Computed values

| compound | symmetry | case | method | result |
|---|---|---|---|---|
| NiAs-type SnCu | - | - | r2SCAN | density of states within about 0.2 eV of the Fermi level 0.299 states/eV per atom; mean Fermi velocity 11.76 10⁵ m/s |
| SrNiGaGe2 | I4mm | - | PBEsol | density of states within about 0.2 eV of the Fermi level 0.318 states/eV per atom; shear modulus (Hill average) 43.91 GPa; Young's modulus (Hill average) 111.5 GPa; elastic constant C11 142.7 GPa; elastic constant C12 40.43 GPa; elastic constant C13 54.37 GPa |
| Ti3RePd2 | P4/mmm | - | HISS | density of states within about 0.2 eV of the Fermi level 0.349 states/eV per atom |
| TaTi<sub>3</sub> | I4/mmm, tetragonal | constrained to the TaAl<sub>3</sub> lattice | rSCAN | density of states within about 0.2 eV of the Fermi level 1.353 states/eV per atom; mean Fermi velocity 2.868 10⁵ m/s |
| AuGaSn | F-43m | - | vdW-DF3-opt1 | density of states within about 0.2 eV of the Fermi level 0.359 states/eV per atom; mean Fermi velocity 10.51 10⁵ m/s |
| ZrRh2Au | P4/mmm | on the lattice of ZrRh2Cu | SCAN | density of states within about 0.2 eV of the Fermi level 0.689 states/eV per atom; mean Fermi velocity 3.691 10⁵ m/s |
| FeCo | Amm2, orthorhombic | - | AM05 | density of states within about 0.2 eV of the Fermi level 1.689 states/eV per atom |
| Cd<sub>3</sub>SnS<sub>4</sub> | P4/mmm, tetragonal | constrained to the Pb<sub>3</sub>SnS<sub>4</sub> lattice | HSE06 | density of states within about 0.2 eV of the Fermi level 0.057 states/eV per atom |
| Nb<sub>2</sub>Ru | I4/mmm, tetragonal | - | HSEsol | density of states within about 0.2 eV of the Fermi level 0.547 states/eV per atom; mean Fermi velocity 5.614 10⁵ m/s; shear modulus (Hill average) 74.27 GPa; Young's modulus (Hill average) 202.9 GPa; elastic constant C11 354.3 GPa; elastic constant C12 258.3 GPa |
| MgCdPt<sub>2</sub>In<sub>2</sub> | P-4m2, tetragonal | +1% biaxial strain parallel to (001) | r2SCAN | density of states within about 0.2 eV of the Fermi level 0.399 states/eV per atom; mean in-plane stress, positive in tension 1.172 GPa |
| Sc2In2O | R-3m | - | r2SCAN+rVV10 | density of states within about 0.2 eV of the Fermi level 0.410 states/eV per atom |
| Nb4N2SnS | P-6m2 | on the lattice of Nb4B2SnS | LDA | density of states within about 0.2 eV of the Fermi level 0.810 states/eV per atom |
| ZrHf3Al2C2 | P3m1 | on the lattice of ZrNb3Al2C2 | HSE06 | density of states within about 0.2 eV of the Fermi level 0.264 states/eV per atom |
| zirconium nitride | P-62m, hexagonal | - | OFR2 | density of states within about 0.2 eV of the Fermi level 0.679 states/eV per atom |
| NiAlP | F-43m, cubic | - | SCAN | density of states within about 0.2 eV of the Fermi level 0.149 states/eV per atom |
| MgRhCuGa | F-43m, cubic | - | r2SCAN | density of states within about 0.2 eV of the Fermi level 0.421 states/eV per atom; mean Fermi velocity 7.599 10⁵ m/s; Drude plasma energy (mean over directions) 7.212 eV; resistivity times mean free path, ρλ (mean over directions) 8.068 10⁻¹⁶ Ω m² |